Calculated properties

[G0W0@ωB97X-D3(BJ)//ωB97X-D3(BJ)] gaseous As(CF3)3, name: tris(trifluoromethyl)arsine (remark: not checked against measurements): vertical ionization energy from occupied level 9 (counted from the HOMO, degenerate levels as one) = 20.8 eV, vertical ionization energy from occupied level 10 (counted from the HOMO, degenerate levels as one) = 22.5 eV, vertical ionization energy from occupied level 11 (counted from the HOMO, degenerate levels as one) = 24.0 eV, vertical ionization energy from occupied level 12 (counted from the HOMO, degenerate levels as one) = 24.8 eV, vertical ionization energy from occupied level 13 (counted from the HOMO, degenerate levels as one) = 38.7 eV